Simulation summary

vacancy-compensated Ba-doped Pca2₁ ZrO2, Ba on 6.25% of cation sites and vacancies on 3.12% of O sites, stress-free, one quasi-random Zr30Ba2O62 cell, lowest unconstrained path found for polarization reversal in 32 formula units | DFT-r2SCAN (remark: not checked against measurements) | polarization reversal barrier 26.3 meV per formula unit
vacancy-compensated Ca-doped Pca2₁ Hf0.5Zr0.5O2, Ca on 3.12% of cation sites and vacancies on 1.56% of O sites, (111) film at 0% biaxial strain, one quasi-random Zr16Hf15CaO63 cell, uniform polarization reversal with the polar and spacer layers swapping roles | DFT (LDA) (remark: not checked against measurements) | polarization reversal barrier 51.0 meV per formula unit | end-point energy difference of the switching path (final minus initial) at fixed dopant arrangement 19.7 meV per formula unit | c-axis spontaneous polarization, half the polarization change on switching 52.0 μC/cm2
La-substituted wurtzite AlN (4.17% cation-site substitution), stress-free, one quasi-random Al46La2N48 cell, uniform polarization reversal through the layered hexagonal structure | DFT-r2SCAN (remark: not checked against measurements) | polarization reversal barrier 276.7 meV per formula unit | end-point energy difference of the switching path (final minus initial) at fixed dopant arrangement 0.0 meV per formula unit | c-axis spontaneous polarization, half the polarization change on switching 131.4 μC/cm2
vacancy-compensated Y-doped Pca2₁ Hf0.5Zr0.5O2, Y on 12.5% of cation sites and vacancies on 3.12% of O sites, stress-free, one quasi-random Hf14Zr14Y4O62 cell, uniform polarization reversal with oxygen crossing the cation planes, through Pbcm | DFT-PBEsol (remark: not checked against measurements) | polarization reversal barrier 164.2 meV per formula unit | end-point energy difference of the switching path (final minus initial) at fixed dopant arrangement 19.9 meV per formula unit | c-axis spontaneous polarization, half the polarization change on switching 70.6 μC/cm2
In-substituted wurtzite Ga0.75Sc0.25N (16.7% cation-site substitution), stress-free, one quasi-random Ga28Sc12In8N48 cell, uniform polarization reversal through the layered hexagonal structure | DFT (LDA) (remark: not checked against measurements) | polarization reversal barrier 230.8 meV per formula unit | end-point energy difference of the switching path (final minus initial) at fixed dopant arrangement 1.4 meV per formula unit | c-axis spontaneous polarization, half the polarization change on switching 119.9 μC/cm2
ZrO2 (polar orthorhombic, No. 29) doped with Sc on 6.25% of cation sites and F on 3.12% of anion sites, stress-free, one quasi-random Zr30Sc2O62F2 cell, uniform polarization reversal with the polar and spacer layers swapping roles | HSE06 on r2SCAN+rVV10 geometries (remark: not checked against measurements; the band's highest image may be no saddle; may be too low, as this method's own top may lie elsewhere; another path to the same state is lower) | polarization reversal barrier 54.3 meV per formula unit
Sc-substituted wurtzite AlN (8.33% cation-site substitution), (0001) film at +1% biaxial strain, one quasi-random Al44Sc4N48 cell, lowest unconstrained path found for polarization reversal in 48 formula units | DFT-r2SCAN (remark: not checked against measurements) | polarization reversal barrier 76.8 meV per formula unit
polar orthorhombic (Pca21) Hf0.5Zr0.5O2 with Lu on 3.12% of the cation sites and Ta on 3.12% of the cation sites, stress-free, one quasi-random Hf15Zr15LuTaO64 cell, lowest unconstrained path found for polarization reversal in 32 formula units | DFT-r2SCAN (remark: not checked against measurements) | polarization reversal barrier 54.6 meV per formula unit
vacancy-compensated Ni-doped Pca2₁ ZrO2, Ni on 6.25% of cation sites and vacancies on 3.12% of O sites, stress-free, one quasi-random Zr30Ni2O62 cell, lowest unconstrained path found for polarization reversal in 32 formula units | HSE06 on r2SCAN+rVV10 geometries (remark: not checked against measurements) | polarization reversal barrier 18.3 meV per formula unit
polar orthorhombic (Pca21) ZrO2 with Y on 6.25% of the cation sites and compensating vacancies on 1.56% of the O sites, with the dopants filling adjacent cation planes in turn, normal to the polar phase's b axis, stress-free, Zr30Y2O63 cell, uniform polarization reversal with the polar and spacer layers swapping roles | HSE06 on r2SCAN+rVV10 geometries (remark: not checked against measurements) | polarization reversal barrier 27.5 meV per formula unit
polar o-Hf0.5Zr0.5O2 with 6.25% of the cations replaced by Ti, (001) film at -3% biaxial strain, one quasi-random Hf15Zr15Ti2O64 cell, lowest unconstrained path found for polarization reversal in 32 formula units | DFT-PBEsol (remark: not checked against measurements; the path passes a structure below both polar states) | polarization reversal barrier 25.8 meV per formula unit
La- and Ta-codoped o-ZrO2 (Pca2₁), La at 3.12% and Ta at 3.12% of the cation sublattice, stress-free, one quasi-random Zr30LaTaO64 cell, lowest unconstrained path found for polarization reversal in 32 formula units | r2SCAN+rVV10 (remark: not checked against measurements) | polarization reversal barrier 31.9 meV per formula unit
HfO2 (polar orthorhombic, No. 29) doped with La on 6.25% of cation sites and F on 3.12% of anion sites, stress-free, one quasi-random Hf30La2O62F2 cell, uniform polarization reversal through the tetragonal structure | r2SCAN+rVV10 (remark: not checked against measurements; the tetragonal structure is distorted) | polarization reversal barrier 68.6 meV per formula unit | end-point energy difference of the switching path (final minus initial) at fixed dopant arrangement 14.5 meV per formula unit | c-axis spontaneous polarization, half the polarization change on switching 48.4 μC/cm2
polar orthorhombic (Pca21) Hf0.5Zr0.5O2 with Ga on 6.25% of the cation sites and compensating vacancies on 1.56% of the O sites, (111) film at +1% biaxial strain, one quasi-random Hf15Zr15Ga2O63 cell, uniform polarization reversal with the polar and spacer layers swapping roles | HSE06 on r2SCAN+rVV10 geometries (remark: not checked against measurements) | polarization reversal barrier 39.6 meV per formula unit
wurtzite AlN with B on 16.7% of the cation sites, (0001) film at +2% biaxial strain, one quasi-random Al40B8N48 cell, uniform polarization reversal through the layered hexagonal structure | DFT-PBEsol (remark: not checked against measurements) | polarization reversal barrier 275.4 meV per formula unit | end-point energy difference of the switching path (final minus initial) at fixed dopant arrangement 1.4 meV per formula unit
hexagonal wurtzite Al0.67Sc0.33N having Ca on 6.25% of its cation sites and compensating vacancies on 2.08% of its N sites, stress-free, one quasi-random Al29Sc16Ca3N47 cell, lowest unconstrained path found for polarization reversal in 48 formula units | r2SCAN+rVV10 (remark: not checked against measurements) | polarization reversal barrier 62.3 meV per formula unit
polar orthorhombic (Pca21) Hf0.5Zr0.5O2 with N on 6.25% of the anion sites and compensating vacancies on 3.12% of the O sites, stress-free, one quasi-random Hf16Zr16O58N4 cell, uniform polarization reversal with the polar and spacer layers swapping roles | DFT-r2SCAN (remark: not checked against measurements) | polarization reversal barrier 43.8 meV per formula unit | end-point energy difference of the switching path (final minus initial) at fixed dopant arrangement 37.7 meV per formula unit | c-axis spontaneous polarization, half the polarization change on switching 43.8 μC/cm2
HfO2 doped with 12.5% W (cation-site basis) in the polar orthorhombic Pca2_1 phase, with 6.25% cation vacancies (cation-site basis) as charge compensation, stress-free, one quasi-random Hf26W4O64 cell, uniform polarization reversal with the polar and spacer layers swapping roles | HSE06 on r2SCAN+rVV10 geometries (remark: not checked against measurements; may be too low, as this method's own top may lie elsewhere) | polarization reversal barrier 1.7 meV per formula unit
Sc-substituted wurtzite GaN (41.7% cation-site substitution), (0001) film at -3% biaxial strain, one quasi-random Ga28Sc20N48 cell, lowest unconstrained path found for polarization reversal in 48 formula units | HSE06 on r2SCAN+rVV10 geometries (remark: not checked against measurements) | polarization reversal barrier 73.2 meV per formula unit
Sc-substituted wurtzite GaN (50% cation-site substitution), (0001) film at -1% biaxial strain, one quasi-random Ga24Sc24N48 cell, lowest unconstrained path found for polarization reversal in 48 formula units | DFT-r2SCAN (remark: not checked against measurements) | polarization reversal barrier 72.2 meV per formula unit
vacancy-compensated Gd-doped Pca2₁ ZrO2, Gd on 6.25% of cation sites and vacancies on 1.56% of O sites, (001) film at +3% biaxial strain, one quasi-random Zr30Gd2O63 cell, uniform polarization reversal through the tetragonal structure | HSE06 on r2SCAN+rVV10 geometries (remark: not checked against measurements; the path passes a structure below both polar states; the tetragonal structure is no minimum here, so the path may pass by others) | polarization reversal barrier 5.8 meV per formula unit
vacancy-compensated Dy-doped Pca2₁ HfO2, Dy on 6.25% of cation sites and vacancies on 1.56% of O sites, stress-free, one quasi-random Hf30Dy2O63 cell, uniform polarization reversal through the tetragonal structure | DFT-r2SCAN (remark: not checked against measurements; the tetragonal structure is distorted) | polarization reversal barrier 66.9 meV per formula unit | end-point energy difference of the switching path (final minus initial) at fixed dopant arrangement 19.0 meV per formula unit | c-axis spontaneous polarization, half the polarization change on switching 47.5 μC/cm2
polar orthorhombic (Pca21) ZrO2 with Mg on 3.12% of the cation sites and compensating vacancies on 1.56% of the O sites, (111) film at -1% biaxial strain, one quasi-random Zr31MgO63 cell, uniform polarization reversal through the tetragonal structure | DFT (LDA) (remark: not checked against measurements) | polarization reversal barrier 26.3 meV per formula unit | end-point energy difference of the switching path (final minus initial) at fixed dopant arrangement 8.5 meV per formula unit | c-axis spontaneous polarization, half the polarization change on switching 53.2 μC/cm2
polar orthorhombic (Pca21) HfO2 with Zr on 25% of the cation sites, stress-free, one quasi-random Hf24Zr8O64 cell, uniform polarization reversal through the tetragonal structure | r2SCAN+rVV10 (remark: not checked against measurements) | polarization reversal barrier 73.5 meV per formula unit | end-point energy difference of the switching path (final minus initial) at fixed dopant arrangement -0.1 meV per formula unit | c-axis spontaneous polarization, half the polarization change on switching 53.8 μC/cm2
vacancy-compensated Ba-doped Pca2₁ Hf0.5Zr0.5O2, Ba on 6.25% of cation sites and vacancies on 3.12% of O sites, stress-free, one quasi-random Hf15Zr15Ba2O62 cell, lowest unconstrained path found for polarization reversal in 32 formula units | DFT-PBEsol (remark: not checked against measurements; the path passes a structure below both polar states) | polarization reversal barrier 24.1 meV per formula unit
polar orthorhombic (Pca21) HfO2, (011) film at -1% biaxial strain, lowest unconstrained path found for polarization reversal in 32 formula units | DFT (LDA) (remark: not checked against measurements) | polarization reversal barrier 36.5 meV per formula unit
wurtzite AlN with Zn on 8.33% of the cation sites and Si on 8.33% of the cation sites, (0001) film at +1% biaxial strain, one quasi-random Al40Zn4Si4N48 cell, uniform polarization reversal through the layered hexagonal structure | DFT-PBEsol (remark: not checked against measurements) | polarization reversal barrier 345.0 meV per formula unit | end-point energy difference of the switching path (final minus initial) at fixed dopant arrangement 0.6 meV per formula unit | c-axis spontaneous polarization, half the polarization change on switching 130.7 μC/cm2
polar o-Hf0.5Zr0.5O2 with 6.25% of the cations replaced by Ge, (001) film at -3% biaxial strain, one quasi-random Hf15Zr15Ge2O64 cell, uniform polarization reversal with the polar and spacer layers swapping roles | r2SCAN+rVV10 (remark: not checked against measurements) | polarization reversal barrier 63.2 meV per formula unit | end-point energy difference of the switching path (final minus initial) at fixed dopant arrangement 2.0 meV per formula unit | c-axis spontaneous polarization, half the polarization change on switching 57.0 μC/cm2
orthorhombic Pca2_1 Hf0.5Zr0.5O2 with La and Sc on 3.12% and 3.12% of the cation sites and compensating V_O on 1.56% of the O sites, stress-free, one quasi-random Hf15Zr15LaScO63 cell, uniform polarization reversal through the tetragonal structure | r2SCAN+rVV10 (remark: not checked against measurements; the tetragonal structure is distorted) | polarization reversal barrier 55.8 meV per formula unit | end-point energy difference of the switching path (final minus initial) at fixed dopant arrangement 27.1 meV per formula unit | c-axis spontaneous polarization, half the polarization change on switching 48.5 μC/cm2
wurtzite Al0.75Sc0.25N with Zn on 2.08% of the cation sites and Si on 2.08% of the cation sites, stress-free, one quasi-random Al34Sc12SiZnN48 cell, uniform polarization reversal through the layered hexagonal structure | DFT-PBEsol (remark: not checked against measurements) | polarization reversal barrier 93.8 meV per formula unit | end-point energy difference of the switching path (final minus initial) at fixed dopant arrangement 6.4 meV per formula unit | c-axis spontaneous polarization, half the polarization change on switching 117.0 μC/cm2
hexagonal wurtzite GaN having Zn on 18.8% of its cation sites and compensating vacancies on 6.25% of its N sites, stress-free, one quasi-random Ga39Zn9N45 cell, lowest unconstrained path found for polarization reversal in 48 formula units | DFT-r2SCAN (remark: not checked against measurements) | polarization reversal barrier 91.0 meV per formula unit
wz-GaN with Zr and compensating vacancies on 12.5% and 4.17% of the cation lattice sites, respectively, stress-free, one quasi-random Ga40Zr6N48 cell, uniform polarization reversal through the layered hexagonal structure | HSE06 on r2SCAN+rVV10 geometries (remark: not checked against measurements) | polarization reversal barrier 313.1 meV per formula unit